According to GFN1-xTB (tight binding), tetragonal InGa2N3 (space group I-4m2) (+2% uniaxial deformation along [001], cell otherwise fixed) has a wavenumber of the lowest-lying optical phonon at the Brillouin zone centre (negative if imaginary) of 89.78 cm-1.
At the MACE-MPA-0 (machine-learned potential) level, Sr2TiHfO6 (space group I4/m) shows an average volume per atom of 13 Å³ per atom.
According to PBEsol, rhombohedral LaScB2O6 (space group R-3) (-1.5% [11-20] uniaxial strain) (remark: doubtful) has an electron effective mass m* of 2.94 m_e.
At the PBEsol+D3(BJ) level, monoclinic Ga6AlSb2As5 (space group Cm) shows an electron effective mass m* of 0.03 m_e.